- pristine NiAl (110) facet, C atom (bonded to H and 2 C, and to Ni of the surface) of adsorbed MgCp2 (with a ligand detached from its metal), surface concentration Γ = 1.08 nm⁻²: PBEsol ΔSCF on r2SCAN+rVV10 geometries (remark: its lab check passed, but had no case like this; partly dissociated, with a bond stretched by over 18%) BE(C 1s) relative to the Fermi edge with single-line experimental calibration 284.14 eV